Simulation summary

GaAlN₂ [P3m1, No. 156] was studied in PET-OMat-S (machine-learned potential), where its average volume per atom equals 11.2 Å³/atom.